DFT results

r2SCAN predicts that Si: the Si(001) surface with 1 Sb, 1 Si and 3 H added, structure b35f54 has an energy relative to the starting structure of -2.34 eV.